Calculated properties

1. SiO2(101) (α-cristobalite, 4.9 single silanols/nm²), reaction Zr-O-H* + ZrCl4 → Zr-O-ZrCl3* + HCl (next cycle's ligand exchange; following O-H* + ZrCl4 → O-ZrCl3* + HCl and then O-ZrCl3* + H2O → O-ZrCl2(OH)* + HCl and then O-ZrCl2(OH)* + H2O → O-ZrCl(OH)2* + HCl and then O-ZrCl(OH)2* + H2O → O-Zr(OH)3* + HCl; the grafted Zr is bonded to one O and one OH of the surface), A_cell = 1.63 nm²: r2SCAN+rVV10 length of the new Zr-O bond in the product 1.91 Å